Computed values

| Crystal | Symmetry | System | Functional | Volume [Å3/atom] |
|---|---|---|---|---|
| Ag2Nb2O3Se3 | R3, rhombohedral | at p = 16 GPa | DFT (PBE) | 15.4 |
| AlWN2 | Imm2, orthorhombic | - | AM05 | 9.5 |